DFT results

Y10In3Sn3 in P-62m / r2SCAN meta-GGA / bulk modulus 61 GPa
C40 tungsten silicide / r2SCAN meta-GGA / bulk modulus 238 GPa; vs experimental value: WSi2 (I4/mmm): bulk modulus 222 GPa
Ca2MnSbO6 in P-1 / r2SCAN+U / bulk modulus 155 GPa
Y2HfS5 in Pnma / r2SCAN meta-GGA / bulk modulus 92 GPa
Er3Pd7P4 in C2/m / r2SCAN meta-GGA / bulk modulus 148 GPa
K2NaTlF6 in Fm-3m / r2SCAN meta-GGA / bulk modulus 44 GPa
Sr2CuCrO3S in P4/nmm / r2SCAN meta-GGA / bulk modulus 104 GPa
V3Mn2Ru in P4/mmm / r2SCAN meta-GGA / bulk modulus 117 GPa
Mn2InGaO6 in R3 / r2SCAN+U / bulk modulus 190 GPa
TaCr2B4 in Immm / r2SCAN meta-GGA / bulk modulus 242 GPa
Sm3Rh4Sn13 in Pm-3n / r2SCAN meta-GGA / bulk modulus 93 GPa
Sc3HfZn2 in P4/mmm / r2SCAN meta-GGA / bulk modulus 82 GPa
CrRuP in Pnma / r2SCAN meta-GGA / bulk modulus 189 GPa
TlPrTe2 in R-3m / r2SCAN+rVV10 / bulk modulus 34 GPa
Ba5Si2Sb in I4/mcm / r2SCAN meta-GGA / bulk modulus 28 GPa
scheelite-type silver pertechnetate / r2SCAN meta-GGA / bulk modulus 50 GPa
Y2RhCu in P2_1/m / r2SCAN meta-GGA / bulk modulus 82 GPa
Ti3Si in P4_2/n / r2SCAN meta-GGA / bulk modulus 132 GPa
Hf2NbGe6 in C222 / r2SCAN meta-GGA / bulk modulus 136 GPa
CsK2Sc(PO4)2 in P-3m1 / r2SCAN meta-GGA / bulk modulus 69 GPa
Na3Ba3BiAs2 in P-62m / r2SCAN+rVV10 / bulk modulus 32 GPa
Ta3Co5B2 in P4/mbm / r2SCAN meta-GGA / bulk modulus 260 GPa
Y3Ir2AuIn3 in P-62m / r2SCAN meta-GGA / bulk modulus 109 GPa
Pr2Ru2O7 in Fd-3m / r2SCAN meta-GGA / bulk modulus 197 GPa